Task: estimate the LAK on r²SCAN geometries result for an O atom (bonded to 2 In and 2 Zn; 3.22 Å from the defect) at interstitial H (charge -1; as H on metal; nearest metals Ga at 1.6 Å, Ga at 2.2 Å, In at 2.2 Å, Ga at 2.8 Å and Zn at 3.0 Å) in amorphous InGaZnO4 (cooled at 270 K/ps) (remark: such values missed their lab check; a learned potential made the glass; usually not the lowest form at this charge; the sign means little, as η is near 1).
Answer: electric quadrupole coupling constant C_Q of the O-17 nucleus -1.65 MHz